## alpha-quartz O₂Si (#154), Ge–S defect pair (GeSi–SO), charge +1, spin 1/2, about C1 symmetry, nucleus: O with 2 Si at 1.58 to 1.63 Å, 3.0 Å from the atom with the most spin
PBEsol on HSE06 geometries results
¹⁷O A_iso: -1.18 MHz
axial component of the ¹⁷O hyperfine tensor, (A∥ − A_iso)/2: -7.40 MHz
¹⁷O C_Q: -4.97 MHz
atomic spin population (Voronoi partitioning): 0.044 electrons

## monoclinic HfO₂ (#14), Ba–F defect pair (Ba_Hf–Fᵢ), charge 0, spin 1/2, about C1 symmetry, nucleus: O with 1 O at 1.45 Å, 2 Hf at 2.09 to 2.77 Å and 1 Ba at 2.70 Å, part of the defect, 4.78 Å from the atom with the most spin
hybrid DFT (HSE06) results
remark: a lower, rearranged state exists
¹⁷O A_iso: -0.80 MHz
axial component of the ¹⁷O hyperfine tensor, (A∥ − A_iso)/2: -0.48 MHz
¹⁷O C_Q: -20.2 MHz
η: 0.27
atomic spin population (Voronoi partitioning): 0.002 electrons
p contribution to the site's PAW-sphere spin magnetisation: 0.002 electrons

## α-Al2O3 (R-3c), Ca on Al's site next to F on O's site, charge +2, spin 1, about C1 symmetry, nucleus: O with 4 Al at 1.88 to 2.15 Å and 1 O at 2.13 Å, with the most spin
DD-PBE0 on HSE06 geometries results
¹⁷O A_iso: -32.3 MHz
axial component of the ¹⁷O hyperfine tensor, (A∥ − A_iso)/2: -41.2 MHz
¹⁷O C_Q: -8.75 MHz
atomic spin population (Voronoi partitioning): 0.499 electrons

## cubic Y2O3 (Ia-3), Ca on Y's site next to Zr on Y's site, charge -1, spin 1/2, on the Y site with 6 O at a mean 2.28 Å and the Y site with 6 O at a mean 2.28 Å, about C1 symmetry, nucleus: O with 1 Zr at 2.15 Å and 3 Y at 2.24 to 2.34 Å, 2.15 Å from the atom with the most spin
hybrid DFT (HSE06) results
¹⁷O A_iso: -13.3 MHz
axial component of the ¹⁷O hyperfine tensor, (A∥ − A_iso)/2: -5.10 MHz
¹⁷O C_Q: -0.99 MHz
η: 0.21
atomic spin population (Voronoi partitioning): 0.080 electrons
PAW-sphere s spin population of the atom: 0.002 electrons

## baddeleyite (O₂Zr), Pt incorporated on the Zr sublattice (PtZr), charge +2, spin 1, about C1 symmetry, nucleus: O with 1 Pt at 1.98 Å and 3 Zr at 2.24 to 2.45 Å, 2.94 Å from the atom with the most spin
DD-PBE0 on HSE06 geometries results
remark: a lower, rearranged state exists
¹⁷O A_iso: -4.49 MHz
axial component of the ¹⁷O hyperfine tensor, (A∥ − A_iso)/2: -11.0 MHz
¹⁷O C_Q: -6.38 MHz
atomic spin population (Voronoi partitioning): 0.135 electrons

## bixbyite In₂O₃ (#206), Cd incorporated on the In sublattice (CdIn), charge +1, spin 1, on the In site with 6 O at a mean 2.19 Å, about C2 symmetry, nucleus: O with 3 In at 2.19 to 2.29 Å and 1 Cd at 2.36 Å, with the most spin, mean of 2 alike
PBEsol on HSE06 geometries results
remark: a lower, rearranged state exists
¹⁷O A_iso: -7.76 MHz
axial component of the ¹⁷O hyperfine tensor, (A∥ − A_iso)/2: -28.2 MHz
¹⁷O C_Q: -4.83 MHz
atomic spin population (Voronoi partitioning): 0.376 electrons

## C (Fd-3m), N on C's site next to O on C's site, charge 0, spin 1/2, about Cs symmetry, nucleus: O with 2 C at 1.39 Å, part of the defect, 2.01 Å from the atom with the most spin
r2SCAN on HSE06 geometries results
remark: in a test radical the isotropic part was over 25% off the all-electron value
¹⁷O A_iso: -215 MHz
axial component of the ¹⁷O hyperfine tensor, (A∥ − A_iso)/2: -14.2 MHz

## hexagonal La2O3 (P-3m1), Si on La's site next to a vacancy of O, charge +2, spin 1/2, on the O site with 6 La at a mean 2.73 Å, about Cs symmetry, nucleus: O with 4 La at 2.35 to 2.45 Å, 2.35 Å from the atom with the most spin
r2SCAN on HSE06 geometries results
remark: in a test radical the isotropic part was over 25% off the all-electron value
¹⁷O A_iso: -7.05 MHz
axial component of the ¹⁷O hyperfine tensor, (A∥ − A_iso)/2: -0.94 MHz